DFT results

Formula, Symmetry, Functional, Result
TiTa(PO4)3, R3c, r2SCAN + SOC, valence spin splitting 0.00 meV; conduction spin splitting 0.00 meV
SrCa6O17P4, R-3m, r²SCAN, r2SCAN gap without the coupling 4.89 eV